* RbAu3Tl4 (P4/mmm): r2SCAN shortest Au–Au distance 2.75 Å, nearest-neighbour Au–Tl distance 2.95 Å, nearest-neighbour Rb–Au distance 3.77 Å
* TaNb4Zn (P4/mmm): r2SCAN nearest-neighbour Nb–Zn distance 2.78 Å, shortest Nb–Nb distance 2.83 Å, nearest-neighbour Ta–Nb distance 2.88 Å
* Ti2PdZn5 (I4/mmm): r2SCAN nearest-neighbour Pd–Zn distance 2.68 Å, shortest Zn–Zn distance 2.68 Å, nearest-neighbour Ti–Zn distance 2.73 Å
* Li2CaSnF8 (I-4): r2SCAN nearest-neighbour Li–F distance 1.89 Å, nearest-neighbour Sn–F distance 2.05 Å, nearest-neighbour Ca–F distance 2.29 Å
* Tl2UI4F2 (C2/m): r2SCAN+U nearest-neighbour U–F distance 2.03 Å, nearest-neighbour U–I distance 3.10 Å, nearest-neighbour Tl–I distance 3.59 Å
* CaIr4Si2 (P4_2/mnm): r2SCAN nearest-neighbour Ir–Si distance 2.44 Å, nearest-neighbour Ca–Si distance 2.92 Å
* FrCrN2 (Fd-3m): r2SCAN nearest-neighbour Cr–N distance 1.79 Å, nearest-neighbour Fr–N distance 3.43 Å
* SbAsO4 (P2_1/c): r2SCAN nearest-neighbour As–O distance 1.65 Å, nearest-neighbour Sb–O distance 2.06 Å
* Y2Ir5B4 (Fmmm): r2SCAN nearest-neighbour Ir–B distance 2.12 Å, nearest-neighbour Y–B distance 2.99 Å
* C2H5N2Cl (Cmc2_1): r2SCAN+rVV10 nearest-neighbour H–N distance 1.04 Å, nearest-neighbour C–H distance 1.09 Å, nearest-neighbour C–N distance 1.15 Å, nearest-neighbour H–Cl distance 2.11 Å
* Cm4Zr3TiO14 (R-3m): r2SCAN nearest-neighbour Ti–O distance 1.98 Å, nearest-neighbour Zr–O distance 2.09 Å, nearest-neighbour distance d(Cm–O) 2.29 Å
* Ta3Mn8Ga (P3m1): r2SCAN shortest Mn–Mn distance 2.37 Å, nearest-neighbour Ta–Mn distance 2.80 Å, nearest-neighbour Mn–Ga distance 2.81 Å
* KYMgSe3 (Cmcm): r2SCAN+rVV10 nearest-neighbour Mg–Se distance 2.51 Å, nearest-neighbour Y–Se distance 2.88 Å, nearest-neighbour K–Se distance 3.32 Å
* Ni17S18 (R-3m): r2SCAN nearest-neighbour Ni–S distance 2.31 Å
* Cs3Rb2NaAs2 (P3m1): r2SCAN+rVV10 nearest-neighbour Na–As distance 2.99 Å, nearest-neighbour Cs–As distance 3.48 Å, nearest-neighbour Rb–As distance 3.49 Å, nearest-neighbour Cs–Na distance 3.75 Å
* LiTl2LaCl6 (P21/c): r2SCAN+rVV10 nearest-neighbour Li–Cl distance 2.55 Å, nearest-neighbour La–Cl distance 2.77 Å, nearest-neighbour Tl–Cl distance 3.18 Å